Relaxed structures from a DFT study of Rh(C2H4)2(acac) adsorbed on Rh(211) precovered with 7.9 O per nm²

They can include metastable forms and reference structures, such as a clean host or a free molecule. Learned potentials proposed many of the starting structures, and made any amorphous part.

A slab (C9H15O16Rh121), relaxed in rev-vdW-DF2 with the first 60 atoms held:
161
Lattice="13.4753 0 0 -2.6951 13.2031 0 0 0 30" pbc="T T F"
Rh 6.738 0 6
Rh -0.27 1.32 6
Rh 6.199 2.641 6
Rh -0.808 3.961 6
Rh 5.66 5.281 6
Rh -1.347 6.601 6
Rh 5.121 7.922 6
Rh -1.887 9.242 6
Rh 4.582 10.562 6
Rh -2.426 11.883 6
Rh 2.156 0.44 6.778
Rh 8.624 1.76 6.778
Rh 1.617 3.081 6.778
Rh 8.085 4.401 6.778
Rh 1.078 5.721 6.778
Rh 7.546 7.042 6.778
Rh 0.539 8.362 6.778
Rh 7.007 9.682 6.778
Rh 0 11.002 6.778
Rh 6.468 12.323 6.778
Rh 11.05 0.88 7.556
Rh 4.043 2.2 7.556
Rh 10.511 3.521 7.556
Rh 3.504 4.841 7.556
Rh 9.972 6.161 7.556
Rh 2.965 7.482 7.556
Rh 9.433 8.802 7.556
Rh 2.426 10.122 7.556
Rh 8.894 11.443 7.556
Rh 1.887 12.763 7.556
Rh 0 0 8.334
Rh 6.468 1.32 8.334
Rh -0.539 2.641 8.334
Rh 5.929 3.961 8.334
Rh -1.078 5.281 8.334
Rh 5.39 6.601 8.334
Rh -1.617 7.922 8.334
Rh 4.851 9.242 8.334
Rh -2.156 10.562 8.334
Rh 4.312 11.883 8.334
Rh 8.894 0.44 9.112
Rh 1.887 1.76 9.112
Rh 8.355 3.081 9.112
Rh 1.347 4.401 9.112
Rh 7.816 5.721 9.112
Rh 0.808 7.042 9.112
Rh 7.277 8.362 9.112
Rh 0.27 9.682 9.112
Rh 6.738 11.002 9.112
Rh -0.269 12.323 9.112
Rh 4.312 0.88 9.89
Rh 10.78 2.2 9.89
Rh 3.773 3.521 9.89
Rh 10.241 4.841 9.89
Rh 3.234 6.161 9.89
Rh 9.702 7.482 9.89
Rh 2.695 8.802 9.89
Rh 9.163 10.122 9.89
Rh 2.156 11.443 9.89
Rh 8.624 12.763 9.89
Rh 12.657 3.972 10.619
Rh 5.65 5.249 10.641
Rh 12.105 6.63 10.632
Rh 5.118 7.904 10.612
Rh 11.036 11.9 10.639
Rh 4.042 13.182 10.644
Rh 13.19 1.353 10.659
Rh 6.191 2.612 10.688
Rh 11.551 9.266 10.683
Rh 4.573 10.528 10.668
Rh 2.152 0.453 11.377
Rh 8.086 4.38 11.362
Rh 1.068 5.743 11.4
Rh 7.531 7.019 11.408
Rh 0.522 8.381 11.375
Rh 6.987 9.638 11.434
Rh -0.043 11.002 11.448
Rh 6.46 12.3 11.388
Rh 8.604 1.734 11.461
Rh 1.587 3.083 11.466
Rh 11.048 0.864 12.153
Rh 4.037 2.22 12.175
Rh 10.479 3.53 12.205
Rh 3.522 4.84 12.159
Rh 9.969 6.149 12.189
Rh 2.937 7.489 12.181
Rh 2.39 10.138 12.163
Rh 8.861 11.43 12.168
Rh 1.874 12.771 12.192
Rh 9.431 8.814 12.26
Rh -1.053 5.356 12.89
Rh 5.404 6.526 12.916
Rh 13.435 0.098 12.972
Rh 4.87 9.114 13.039
Rh 4.327 11.757 12.989
Rh 6.493 1.204 13.074
Rh -0.54 2.78 13.061
Rh 5.902 3.883 13.13
Rh 11.775 7.963 13.057
Rh 11.236 10.661 13.056
Rh 1.315 4.562 13.734
Rh 7.794 5.616 13.676
Rh 0.769 7.146 13.729
Rh 7.287 8.235 13.73
Rh 6.797 10.849 13.744
Rh -0.291 12.399 13.736
Rh 8.911 0.366 13.814
Rh 8.405 3.012 13.782
Rh 0.168 9.81 13.85
Rh 1.815 1.87 13.88
Rh 10.809 2.035 14.541
Rh 4.261 1.097 14.605
Rh 3.714 3.69 14.553
Rh 3.363 6.404 14.584
Rh 9.646 7.257 14.562
Rh 2.652 9.007 14.579
Rh 2.219 11.721 14.637
O 5.433 11.882 14.645
Rh 8.804 12.501 14.574
O 1.002 0.23 14.653
O 7.078 4.103 14.74
Rh 10.842 4.739 14.718
O -0.617 8.153 14.698
O 4.352 8.116 14.782
O 10.258 11.151 14.752
O 5.925 0.208 14.861
O 12.192 3.307 14.93
Rh 8.935 9.781 15.124
O 10.142 0.447 15.426
O 2.373 4.948 15.377
O 1.369 10.163 15.431
O 2.952 2.131 15.533
O 8.015 8.068 15.587
O 10.58 6.196 15.822
H 8.715 5.27 16.767
H 5.472 6.106 16.788
H -1.776 10.257 16.91
H 5.192 7.922 16.952
H -1.543 8.486 17.112
H 6.213 11.783 17.082
H 9.597 11.237 17.213
C 9.08 10.273 17.257
H 7.066 4.762 17.413
C 5.563 7.003 17.409
C 11.441 9.38 17.518
C 7.986 5.33 17.575
C 9.955 9.158 17.579
H 7.733 12.537 17.631
C 7.695 10.362 17.676
C 7.041 11.707 17.804
Rh 7.58 7.405 17.915
O 9.563 8.02 17.973
O 6.975 9.371 17.989
H -1.66 9.538 18.544
C 5.715 6.914 18.8
H 6.605 11.785 18.811
C 8.395 5.68 18.866
H 9.441 5.928 19.058
H 5.736 5.938 19.291
H 5.432 7.753 19.44
H 7.809 5.393 19.741

A slab (C9H15O16Rh121), relaxed in rev-vdW-DF2 with the first 60 atoms held:
161
Lattice="13.4753 0 0 -2.6951 13.2031 0 0 0 30" pbc="T T F"
Rh 6.738 0 6
Rh -0.27 1.32 6
Rh 6.199 2.641 6
Rh -0.808 3.961 6
Rh 5.66 5.281 6
Rh -1.347 6.601 6
Rh 5.121 7.922 6
Rh -1.887 9.242 6
Rh 4.582 10.562 6
Rh -2.426 11.883 6
Rh 2.156 0.44 6.778
Rh 8.624 1.76 6.778
Rh 1.617 3.081 6.778
Rh 8.085 4.401 6.778
Rh 1.078 5.721 6.778
Rh 7.546 7.042 6.778
Rh 0.539 8.362 6.778
Rh 7.007 9.682 6.778
Rh 0 11.002 6.778
Rh 6.468 12.323 6.778
Rh 11.05 0.88 7.556
Rh 4.043 2.2 7.556
Rh 10.511 3.521 7.556
Rh 3.504 4.841 7.556
Rh 9.972 6.161 7.556
Rh 2.965 7.482 7.556
Rh 9.433 8.802 7.556
Rh 2.426 10.122 7.556
Rh 8.894 11.443 7.556
Rh 1.887 12.763 7.556
Rh 0 0 8.334
Rh 6.468 1.32 8.334
Rh -0.539 2.641 8.334
Rh 5.929 3.961 8.334
Rh -1.078 5.281 8.334
Rh 5.39 6.601 8.334
Rh -1.617 7.922 8.334
Rh 4.851 9.242 8.334
Rh -2.156 10.562 8.334
Rh 4.312 11.883 8.334
Rh 8.894 0.44 9.112
Rh 1.887 1.76 9.112
Rh 8.355 3.081 9.112
Rh 1.347 4.401 9.112
Rh 7.816 5.721 9.112
Rh 0.808 7.042 9.112
Rh 7.277 8.362 9.112
Rh 0.27 9.682 9.112
Rh 6.738 11.002 9.112
Rh -0.269 12.323 9.112
Rh 4.312 0.88 9.89
Rh 10.78 2.2 9.89
Rh 3.773 3.521 9.89
Rh 10.241 4.841 9.89
Rh 3.234 6.161 9.89
Rh 9.702 7.482 9.89
Rh 2.695 8.802 9.89
Rh 9.163 10.122 9.89
Rh 2.156 11.443 9.89
Rh 8.624 12.763 9.89
Rh 12.655 3.972 10.618
Rh 5.651 5.248 10.644
Rh 12.103 6.63 10.637
Rh 5.116 7.905 10.608
Rh 11.032 11.904 10.645
Rh 4.039 13.184 10.647
Rh 13.192 1.353 10.661
Rh 6.19 2.613 10.684
Rh 11.559 9.27 10.678
Rh 4.565 10.532 10.673
Rh 2.155 0.452 11.387
Rh 8.084 4.378 11.368
Rh 1.061 5.744 11.398
Rh 7.53 7.016 11.405
Rh 0.518 8.384 11.372
Rh 6.974 9.652 11.42
Rh -0.039 11.015 11.432
Rh 6.459 12.307 11.383
Rh 8.61 1.738 11.454
Rh 1.585 3.084 11.467
Rh 11.053 0.867 12.156
Rh 4.034 2.22 12.159
Rh 10.48 3.531 12.203
Rh 3.515 4.835 12.155
Rh 9.96 6.142 12.202
Rh 2.931 7.492 12.172
Rh 9.433 8.77 12.165
Rh 2.388 10.126 12.201
Rh 8.869 11.43 12.192
Rh 1.891 12.748 12.242
Rh -1.063 5.356 12.899
Rh 5.395 6.524 12.906
Rh 13.449 0.105 12.981
Rh 4.866 9.117 13.025
Rh 4.291 11.762 12.996
Rh 6.527 1.209 13.055
Rh -0.55 2.78 13.06
Rh 5.892 3.881 13.132
Rh 11.776 7.951 13.072
Rh 11.258 10.657 13.082
Rh 1.301 4.566 13.731
Rh 7.777 5.63 13.689
Rh 0.774 7.142 13.724
Rh 7.278 8.251 13.714
Rh 6.768 10.877 13.741
Rh -0.218 12.398 13.742
Rh 8.934 0.357 13.815
Rh 8.411 3.021 13.783
Rh 0.184 9.792 13.773
Rh 1.819 1.899 13.884
O 1.063 0.235 14.636
Rh 4.264 1.168 14.569
Rh 10.803 2.032 14.555
Rh 3.695 3.719 14.567
Rh 3.347 6.409 14.563
Rh 9.632 7.241 14.631
Rh 9.109 9.874 14.637
O 5.38 11.891 14.635
Rh 8.81 12.535 14.632
O 7.078 4.1 14.738
Rh 10.79 4.721 14.717
O 4.393 8.092 14.74
O -0.598 8.163 14.705
Rh 2.679 9.008 14.664
O 6.034 0.507 14.889
O 12.183 3.317 14.921
O 10.365 11.293 14.866
Rh 2.345 11.92 14.931
O 1.368 10.266 15.274
O 2.339 4.97 15.386
O 10.15 0.447 15.464
O 8.202 8.389 15.478
O 2.938 2.148 15.551
O 10.412 6.085 15.894
H 7.421 0.247 16.83
H 0.198 8.036 16.913
H -0.851 12.014 16.924
H 1.356 6.598 17.014
H 4.781 7.801 16.965
H 5.054 0.103 17.196
C 2.374 12.213 17.178
H 5.785 12.057 17.251
H 2.752 0.283 17.372
C 3.684 11.642 17.393
H 3.612 6.469 17.495
C 0.963 7.502 17.483
C 4.851 12.58 17.487
O 3.928 10.411 17.603
C 1.132 11.603 17.591
C -0.118 12.436 17.632
C 4.033 7.461 17.683
Rh 2.502 8.961 17.852
O 1.003 10.389 17.92
H 4.905 12.942 18.529
H -0.564 12.364 18.635
C 1.09 7.705 18.857
C 4.019 7.999 18.975
H 4.731 8.784 19.241
H 0.42 8.391 19.381
H 1.577 6.953 19.48
H 3.593 7.45 19.816

A slab (C9H15O16Rh121), relaxed in rev-vdW-DF2 with the first 60 atoms held:
161
Lattice="13.4753 0 0 -2.6951 13.2031 0 0 0 30" pbc="T T F"
Rh 6.738 0 6
Rh -0.27 1.32 6
Rh 6.199 2.641 6
Rh -0.808 3.961 6
Rh 5.66 5.281 6
Rh -1.347 6.601 6
Rh 5.121 7.922 6
Rh -1.887 9.242 6
Rh 4.582 10.562 6
Rh -2.426 11.883 6
Rh 2.156 0.44 6.778
Rh 8.624 1.76 6.778
Rh 1.617 3.081 6.778
Rh 8.085 4.401 6.778
Rh 1.078 5.721 6.778
Rh 7.546 7.042 6.778
Rh 0.539 8.362 6.778
Rh 7.007 9.682 6.778
Rh 0 11.002 6.778
Rh 6.468 12.323 6.778
Rh 11.05 0.88 7.556
Rh 4.043 2.2 7.556
Rh 10.511 3.521 7.556
Rh 3.504 4.841 7.556
Rh 9.972 6.161 7.556
Rh 2.965 7.482 7.556
Rh 9.433 8.802 7.556
Rh 2.426 10.122 7.556
Rh 8.894 11.443 7.556
Rh 1.887 12.763 7.556
Rh 0 0 8.334
Rh 6.468 1.32 8.334
Rh -0.539 2.641 8.334
Rh 5.929 3.961 8.334
Rh -1.078 5.281 8.334
Rh 5.39 6.601 8.334
Rh -1.617 7.922 8.334
Rh 4.851 9.242 8.334
Rh -2.156 10.562 8.334
Rh 4.312 11.883 8.334
Rh 8.894 0.44 9.112
Rh 1.887 1.76 9.112
Rh 8.355 3.081 9.112
Rh 1.347 4.401 9.112
Rh 7.816 5.721 9.112
Rh 0.808 7.042 9.112
Rh 7.277 8.362 9.112
Rh 0.27 9.682 9.112
Rh 6.738 11.002 9.112
Rh -0.269 12.323 9.112
Rh 4.312 0.88 9.89
Rh 10.78 2.2 9.89
Rh 3.773 3.521 9.89
Rh 10.241 4.841 9.89
Rh 3.234 6.161 9.89
Rh 9.702 7.482 9.89
Rh 2.695 8.802 9.89
Rh 9.163 10.122 9.89
Rh 2.156 11.443 9.89
Rh 8.624 12.763 9.89
Rh 5.652 5.247 10.64
Rh 12.109 6.62 10.624
Rh 5.11 7.901 10.62
Rh 11.029 11.904 10.639
Rh 4.039 13.179 10.648
Rh 13.192 1.355 10.657
Rh 6.194 2.606 10.68
Rh 12.645 3.98 10.685
Rh 11.558 9.275 10.656
Rh 4.567 10.531 10.676
Rh 2.153 0.455 11.383
Rh 8.081 4.375 11.378
Rh 1.046 5.741 11.405
Rh 7.537 7.015 11.406
Rh 0.514 8.393 11.391
Rh 6.974 9.651 11.423
Rh -0.042 11.025 11.411
Rh 6.462 12.303 11.383
Rh 8.606 1.737 11.481
Rh 1.592 3.089 11.456
Rh 9.439 8.785 12.142
Rh 11.057 0.865 12.177
Rh 4.035 2.22 12.152
Rh 10.485 3.507 12.165
Rh 3.507 4.844 12.158
Rh 9.956 6.152 12.191
Rh 2.957 7.498 12.164
Rh 2.407 10.124 12.187
Rh 8.877 11.427 12.189
Rh 1.877 12.735 12.234
Rh 5.414 6.517 12.912
Rh -0.011 0.085 12.962
Rh 6.502 1.176 13.044
Rh -1.605 8.02 12.951
Rh 4.296 11.746 13.005
Rh -0.531 2.757 13.063
Rh 5.872 3.89 13.076
Rh -1.081 5.414 13.058
Rh 4.894 9.096 13.077
Rh 11.286 10.638 13.102
Rh 1.317 4.56 13.746
Rh 7.794 5.622 13.717
Rh 0.807 7.156 13.661
Rh 7.312 8.229 13.728
Rh 0.213 9.776 13.698
Rh -0.231 12.394 13.739
Rh 8.941 0.337 13.803
Rh 6.79 10.86 13.753
Rh 1.848 1.903 13.899
Rh 8.307 2.944 13.872
Rh 4.281 1.159 14.548
O 1.067 0.245 14.627
Rh 10.903 2.084 14.639
Rh 3.72 3.72 14.574
Rh 10.232 4.705 14.563
Rh 3.371 6.411 14.569
Rh 9.857 7.318 14.593
Rh 2.603 8.955 14.648
Rh 9.158 9.884 14.632
O 5.401 11.87 14.637
Rh 8.822 12.521 14.622
O 6.927 4.163 14.721
O 11.464 6.177 14.81
O 4.353 8.123 14.798
O 6.016 0.411 14.87
O 10.391 11.314 14.876
O 12.66 2.719 14.97
Rh 2.275 11.869 14.957
O 10.17 0.43 15.427
O 2.363 4.97 15.391
O 8.361 8.301 15.418
O 1.254 10.177 15.363
O 9.476 3.219 15.504
O 2.979 2.15 15.556
H 0.057 7.315 15.675
H -1.069 9.306 16.631
C 0.089 7.487 16.764
H 4.989 12.781 17.01
H 2.077 0.09 17.14
C 2.369 12.26 17.122
H 5.394 0.098 17.153
Rh 1.507 9.068 17.236
H 5.571 11.097 17.239
C -0.58 8.583 17.291
C 3.439 11.315 17.344
H 0.292 6.591 17.352
H 2.414 6.452 17.479
O 3.289 10.057 17.49
C 4.829 11.841 17.552
H 3.739 7.711 17.705
C 1.031 12.055 17.662
C 2.855 0.049 17.922
H 3.403 0.997 17.9
C 2.698 7.425 17.879
O 0.551 10.932 17.951
H -0.889 8.614 18.339
H 4.961 12.034 18.631
H -0.352 13.12 18.885
C 1.989 8.001 18.968
H 1.126 7.482 19.394
H 2.501 8.678 19.657

A slab (C9H15O16Rh121), relaxed in rev-vdW-DF2 with the first 60 atoms held:
161
Lattice="13.4753 0 0 -2.6951 13.2031 0 0 0 30" pbc="T T F"
Rh 6.738 0 6
Rh -0.27 1.32 6
Rh 6.199 2.641 6
Rh -0.808 3.961 6
Rh 5.66 5.281 6
Rh -1.347 6.601 6
Rh 5.121 7.922 6
Rh -1.887 9.242 6
Rh 4.582 10.562 6
Rh -2.426 11.883 6
Rh 2.156 0.44 6.778
Rh 8.624 1.76 6.778
Rh 1.617 3.081 6.778
Rh 8.085 4.401 6.778
Rh 1.078 5.721 6.778
Rh 7.546 7.042 6.778
Rh 0.539 8.362 6.778
Rh 7.007 9.682 6.778
Rh 0 11.002 6.778
Rh 6.468 12.323 6.778
Rh 11.05 0.88 7.556
Rh 4.043 2.2 7.556
Rh 10.511 3.521 7.556
Rh 3.504 4.841 7.556
Rh 9.972 6.161 7.556
Rh 2.965 7.482 7.556
Rh 9.433 8.802 7.556
Rh 2.426 10.122 7.556
Rh 8.894 11.443 7.556
Rh 1.887 12.763 7.556
Rh 0 0 8.334
Rh 6.468 1.32 8.334
Rh -0.539 2.641 8.334
Rh 5.929 3.961 8.334
Rh -1.078 5.281 8.334
Rh 5.39 6.601 8.334
Rh -1.617 7.922 8.334
Rh 4.851 9.242 8.334
Rh -2.156 10.562 8.334
Rh 4.312 11.883 8.334
Rh 8.894 0.44 9.112
Rh 1.887 1.76 9.112
Rh 8.355 3.081 9.112
Rh 1.347 4.401 9.112
Rh 7.816 5.721 9.112
Rh 0.808 7.042 9.112
Rh 7.277 8.362 9.112
Rh 0.27 9.682 9.112
Rh 6.738 11.002 9.112
Rh -0.269 12.323 9.112
Rh 4.312 0.88 9.89
Rh 10.78 2.2 9.89
Rh 3.773 3.521 9.89
Rh 10.241 4.841 9.89
Rh 3.234 6.161 9.89
Rh 9.702 7.482 9.89
Rh 2.695 8.802 9.89
Rh 9.163 10.122 9.89
Rh 2.156 11.443 9.89
Rh 8.624 12.763 9.89
Rh 12.652 3.968 10.617
Rh 12.105 6.633 10.64
Rh 5.105 7.903 10.619
Rh 4.576 10.554 10.623
Rh 11.039 11.9 10.638
Rh 4.038 13.197 10.633
Rh 13.194 1.353 10.658
Rh 6.192 2.626 10.683
Rh 5.634 5.278 10.699
Rh 11.563 9.264 10.679
Rh 2.153 0.447 11.387
Rh 8.077 4.385 11.364
Rh 1.062 5.737 11.386
Rh 7.504 7.016 11.421
Rh 0.53 8.359 11.408
Rh 6.998 9.661 11.402
Rh -0.028 10.999 11.446
Rh 6.471 12.317 11.373
Rh 8.6 1.742 11.46
Rh 1.583 3.077 11.469
Rh 11.044 0.865 12.153
Rh 4.047 2.211 12.156
Rh 10.477 3.53 12.199
Rh 3.494 4.824 12.175
Rh 9.947 6.147 12.2
Rh 2.927 7.488 12.235
Rh 9.43 8.768 12.165
Rh 2.431 10.112 12.218
Rh 8.888 11.429 12.19
Rh 1.892 12.774 12.172
Rh 12.373 5.332 12.872
Rh 4.875 9.219 12.886
Rh 4.346 11.804 12.947
Rh 13.439 0.088 12.964
Rh 12.908 2.741 13.039
Rh 6.493 1.238 13.085
Rh 5.908 3.928 13.101
Rh 5.306 6.624 13.103
Rh 11.779 7.946 13.081
Rh 11.271 10.639 13.083
Rh 1.31 4.482 13.695
Rh 7.782 5.657 13.687
Rh 7.265 8.291 13.707
Rh 6.785 10.896 13.721
Rh 8.924 0.377 13.822
Rh 8.416 3.027 13.783
Rh 0.723 7.059 13.835
Rh 0.244 9.715 13.751
Rh -0.238 12.337 13.768
Rh 1.83 1.871 13.855
Rh 3.727 3.591 14.471
O 1.064 0.218 14.611
Rh 4.237 1.002 14.619
Rh 10.811 2.032 14.563
Rh 9.629 7.237 14.635
Rh 9.117 9.872 14.635
Rh 2.316 11.699 14.585
O 5.407 11.909 14.637
Rh 8.816 12.536 14.634
O 7.091 4.114 14.717
Rh 10.788 4.716 14.72
Rh 3.126 6.111 14.719
O -0.652 8.217 14.737
O 4.556 7.402 14.831
Rh 3.121 8.864 14.783
O 5.961 0.244 14.877
O 12.191 3.32 14.906
O 10.368 11.291 14.861
O 1.274 5.712 15.242
O 1.578 10.032 15.176
O 10.15 0.448 15.46
O 2.961 2.123 15.527
O 8.199 8.39 15.478
O 10.418 6.086 15.893
H 6.05 5.427 16.47
H 5.183 3.802 16.622
H 5.453 10.649 16.734
H 6.675 9.337 16.928
H 0.107 8.678 17.002
H 1.661 4.347 17.101
C 5.467 4.748 17.095
C 3.307 9.115 17.079
H 3.167 10.199 17.085
C 4.669 8.71 17.308
C 5.738 9.761 17.313
H 3.087 3.253 17.526
O 5.038 7.523 17.547
C 2.154 8.367 17.524
H 0.903 10.146 17.639
Rh 3.782 5.909 17.733
C 0.837 9.058 17.736
C 2.516 4.154 17.753
O 2.153 7.129 17.806
H 5.914 10.07 18.358
C 5.491 4.864 18.484
H 0.465 8.785 18.734
C 2.571 4.719 19.027
H 6.108 5.627 18.966
H 5.21 4.016 19.113
H 1.776 5.384 19.369
H 3.187 4.277 19.814

A slab (C9H15O16Rh121, net moment 0.3 μB), relaxed in rev-vdW-DF2 with the first 60 atoms held:
161
Lattice="13.4753 0 0 -2.6951 13.2031 0 0 0 30" pbc="T T F"
Rh 6.738 0 6
Rh -0.27 1.32 6
Rh 6.199 2.641 6
Rh -0.808 3.961 6
Rh 5.66 5.281 6
Rh -1.347 6.601 6
Rh 5.121 7.922 6
Rh -1.887 9.242 6
Rh 4.582 10.562 6
Rh -2.426 11.883 6
Rh 2.156 0.44 6.778
Rh 8.624 1.76 6.778
Rh 1.617 3.081 6.778
Rh 8.085 4.401 6.778
Rh 1.078 5.721 6.778
Rh 7.546 7.042 6.778
Rh 0.539 8.362 6.778
Rh 7.007 9.682 6.778
Rh 0 11.002 6.778
Rh 6.468 12.323 6.778
Rh 11.05 0.88 7.556
Rh 4.043 2.2 7.556
Rh 10.511 3.521 7.556
Rh 3.504 4.841 7.556
Rh 9.972 6.161 7.556
Rh 2.965 7.482 7.556
Rh 9.433 8.802 7.556
Rh 2.426 10.122 7.556
Rh 8.894 11.443 7.556
Rh 1.887 12.763 7.556
Rh 0 0 8.334
Rh 6.468 1.32 8.334
Rh -0.539 2.641 8.334
Rh 5.929 3.961 8.334
Rh -1.078 5.281 8.334
Rh 5.39 6.601 8.334
Rh -1.617 7.922 8.334
Rh 4.851 9.242 8.334
Rh -2.156 10.562 8.334
Rh 4.312 11.883 8.334
Rh 8.894 0.44 9.112
Rh 1.887 1.76 9.112
Rh 8.355 3.081 9.112
Rh 1.347 4.401 9.112
Rh 7.816 5.721 9.112
Rh 0.808 7.042 9.112
Rh 7.277 8.362 9.112
Rh 0.27 9.682 9.112
Rh 6.738 11.002 9.112
Rh -0.269 12.323 9.112
Rh 4.312 0.88 9.89
Rh 10.78 2.2 9.89
Rh 3.773 3.521 9.89
Rh 10.241 4.841 9.89
Rh 3.234 6.161 9.89
Rh 9.702 7.482 9.89
Rh 2.695 8.802 9.89
Rh 9.163 10.122 9.89
Rh 2.156 11.443 9.89
Rh 8.624 12.763 9.89
Rh 12.656 3.975 10.62
Rh 5.651 5.249 10.643
Rh 12.106 6.63 10.637
Rh 5.117 7.904 10.612
Rh 11.031 11.902 10.644
Rh 4.042 13.185 10.643
Rh 13.189 1.355 10.659
Rh 6.19 2.614 10.687
Rh 11.561 9.27 10.677
Rh 4.571 10.531 10.666
Rh 2.148 0.455 11.38
Rh 8.086 4.38 11.366
Rh 1.065 5.745 11.403
Rh 7.53 7.016 11.405
Rh 0.52 8.383 11.379
Rh 6.977 9.653 11.423
Rh 6.463 12.308 11.382
Rh 8.603 1.737 11.46
Rh 1.587 3.088 11.465
Rh -0.045 11.004 11.456
Rh 11.047 0.87 12.152
Rh 4.037 2.22 12.173
Rh 10.48 3.531 12.203
Rh 3.516 4.838 12.159
Rh 9.967 6.144 12.199
Rh 2.939 7.49 12.183
Rh 9.434 8.771 12.166
Rh 2.395 10.137 12.164
Rh 8.867 11.432 12.188
Rh 1.876 12.775 12.189
Rh -1.057 5.361 12.904
Rh 5.395 6.523 12.914
Rh 13.433 0.113 12.976
Rh 4.875 9.111 13.04
Rh 4.328 11.763 12.985
Rh 6.5 1.206 13.074
Rh -0.543 2.785 13.063
Rh 5.902 3.886 13.127
Rh 11.78 7.962 13.073
Rh 11.252 10.659 13.084
Rh 1.313 4.568 13.739
Rh 7.781 5.629 13.685
Rh 0.775 7.149 13.729
Rh 7.281 8.246 13.717
Rh 6.776 10.872 13.743
Rh -0.279 12.407 13.744
Rh 8.926 0.36 13.822
Rh 8.406 3.014 13.784
Rh 1.829 1.894 13.871
Rh 0.186 9.814 13.853
O 1.028 0.264 14.639
Rh 4.262 1.106 14.61
Rh 10.805 2.035 14.554
Rh 3.72 3.702 14.559
Rh 3.361 6.407 14.594
Rh 9.632 7.237 14.621
Rh 2.678 9.012 14.58
Rh 9.108 9.873 14.639
Rh 2.233 11.74 14.638
O 5.41 11.896 14.646
Rh 8.808 12.538 14.633
O 7.082 4.104 14.736
Rh 10.781 4.719 14.709
O -0.604 8.162 14.71
O 4.363 8.097 14.804
O 5.934 0.234 14.856
O 12.181 3.323 14.918
O 10.359 11.297 14.856
O 2.37 4.952 15.382
O 1.397 10.176 15.426
O 10.148 0.453 15.456
O 2.956 2.144 15.533
O 8.206 8.385 15.479
O 10.375 6.065 15.9
H 11.32 8.514 16.602
H -0.817 6.865 16.913
H -0.435 10.278 17.034
H 0.973 8.606 17.202
C 11.219 9.181 17.459
C -1.29 10.162 17.703
C -0.264 6.949 17.85
H 10.211 9.277 17.874
C 0.732 7.916 18.012
H -1.534 11.034 18.315
H -0.275 6.061 18.488
H 1.509 7.785 18.77
Rh -1.016 8.54 19.069
O 11.207 9.59 20.282
O -0.287 7.465 20.637
C 11.113 9.426 21.551
H 9.114 10.149 21.778
C -0.662 7.608 21.856
H 10.365 11.375 22.013
C 10.106 10.326 22.218
C -1.628 8.512 22.324
H -0.153 5.648 22.542
C 0.033 6.693 22.83
H 1.119 6.854 22.767
H 10.057 10.168 23.301
H 11.646 8.503 23.394
H -0.299 6.85 23.862
